r²SCAN+rVV10 run on ZrTiN2I2 (space group Pmm2), [100] axis strained uniaxially by -2.4% finished: computed E_gap = 0.57 eV
PBE+D3(BJ) run on GaVTe4 (space group P-6m2) finished: computed E_gap = 0.00 eV
DFT (PBE) run on Sb (space group Pm-3m), started as P21/m finished: computed E_gap = 0.00 eV [observed: Sb (amorphous): band gap 0.1 eV]
revPBE+D3(BJ) run on InAlO3 (space group R32), ε_biax = -0.5% in the (0001) plane finished: computed E_gap = 2.46 eV
DFT-LDA run on KCr3O8 (space group C2/m), uniaxial strain ∥ [001]: +2%, transverse dimensions constant (remark: doubtful: the gap is so narrow that the bands may be crossed or inverted) finished: computed E_gap = 0.11 eV
HSE06@PBE run on Ruddlesden-Popper barium orthostannate (space group I4/mmm), ε_biax = -1.5% in the (001) plane finished: computed E_gap = 4.48 eV
HSE06 hybrid DFT run on lanthanum gadolinium oxide (LaGdO3) (space group P3m1) finished: computed E_gap = 5.62 eV
GW (G0W0@PBE) run on ordered Si0.625Ge0.375 (space group P-43m), pressurized to 2 GPa finished: computed E_gap = 0.88 eV
DFT (PBEsol) run on InHF2 (space group P4/mmm), -2.4% biaxial strain in the (001) plane, other dimensions held finished: computed E_gap = 1.05 eV
DFT (PBE) run on gadolinium monoxide (GdO) (space group R3m) finished: computed E_gap = 0.00 eV
DFT (PBEsol) run on WCu (space group P4/nmm) finished: computed E_gap = 0.00 eV
DFT (PBEsol) run on Au2In6Sn (space group P-3m1) finished: computed E_gap = 0.00 eV